{"formula": "hydroxylated β-Ga2O3(010), with 5.8 terminal OH and 5.8 bridging OH per nm²", "case": "reaction O-H* + WF6 → O-WF5* + HF (first ligand exchange), 1.37 nm² cell", "xc": "HSE06-D3(BJ)//r2SCAN+rVV10", "remark": "r2SCAN+rVV10 missed its lab check on barriers; a higher saddle may lie on the way; a lower path may exist", "E_TS − E(separated reactants) [eV]": -0.44, "reverse activation energy from an intermediate [eV]": 0.81, "ΔE‡_overall, largest rise from any state to a subsequent one, desorption step included [eV]": 0.58}
{"formula": "clean Ru(0001)", "case": "C atom (bonded to H, 2 C and Mo, and to Ru of the surface; C-C 1.47 Å, C-Mo 2.41 Å, C-surface Ru 2.25 Å) of intact adsorbed Mo(C6H6)2, coverage 0.99 per nm²", "xc": "RPBE ΔSCF on r2SCAN+rVV10 geometries", "remark": "its lab check passed, but had no case like this; partly dissociated, with a bond stretched by over 18%; at best metastable, as a reacted form is lower", "C 1s binding energy (referenced to the Fermi level, calibrated to one measured line) [eV]": 284.34}
{"formula": "O-terminated TiN(111) (1 ML of O on the sites of the next N layer, with H on one third of the O atoms)", "case": "F atom (in C4HF5, which has no bond to the surface; bonded to C; F-C 1.32 Å; one of 4 alike) of reacted hexafluorobutadiene (split into C4HF5 (with H from the slab, with no bond to the surface) and HF (with H from the slab, with no bond to the surface)), coverage 1.08 per nm²", "xc": "PBEsol ΔSCF on r2SCAN+rVV10 geometries", "remark": "not checked against measurements; an idealized termination; other products may be lower", "E_B(F 1s) plus adsorbate-free surface work function, minus E_B of F bonded to C in gaseous C₄F₆ (F–C 1.31 Å) [eV]": -3.64}
{"formula": "Si-N bond breaking by H2O (H₃PO₄-assisted, aqueous, Si3N4 cluster model SiF₃-NHSi(NH₂)₃)", "case": "3 further explicit waters, etchant at 1 mol/L, an alternative to the lowest path found, associative path", "xc": "ωB97M-V/C-PCM//B3LYP-D4", "remark": "this method missed its lab check; ωB97M-V's Si-N barriers are far below those from measured etch rates", "ΔG‡ at 25 °C (maximum rise in G from the reactants or any prior minimum) [kJ/mol]": 28.0}
{"formula": "surface reaction CH₃NC(CH₃)NCH₂(a) → CH₃NC(CH₃)N(a) + CH₂(a) on (Sc,Si)-terminated ScSi(010) in the c < a < b axis convention", "xc": "RPBE//rev-vdW-DF2", "remark": "not checked against measurements", "reaction energy at infinite separation of the adsorbed species [eV]": -0.13}
{"formula": "Ge(100)-p(2×2) (clean, buckled dimers)", "case": "C atom (bonded to 3 H and N; one of 2 alike) of intact adsorbed HNMe2, coverage 0.78 per nm²", "xc": "HSE06 ΔSCF on r2SCAN+rVV10 geometries", "remark": "not checked against measurements", "ΔBE C 1s vs. HNMe2(g), C bonded to 3 H and N [eV]": -0.30}
{"formula": "palladium cluster (n = 2) on a bare RuO₂(110) substrate", "case": "lowest form found, unreacted with the surface", "xc": "PBEsol", "remark": "the same calculation in r2SCAN+rVV10 missed its lab check; the slab's magnetism may be an artefact", "E_b/n relative to isolated adatoms (positive = attractive) [eV]": 0.35, "E_(N−1) + E_1 − E_N (adsorbed clusters and isolated adatom) [eV]": 0.71, "E_f/atom, referenced to the bulk metal [eV]": 1.59, "mean adsorption energy per atom relative to free atoms (positive = exothermic) [eV]": 2.86}
{"formula": "α-In₂Se₃-structured AlInSe₂Te monolayer ordered Se-Al-Te-In-Se from its bottom face", "case": "the polar form is the one with its fourfold metal below, uniform polarization reversal at fixed lattice, starting with the fourfold metal below and sixfold above, s is the path length over all atoms", "xc": "r2SCAN+rVV10", "remark": "not checked against measurements", "E(s) − E(0) at s = 5.06 Å [meV per 5-atom cell]": -17.9}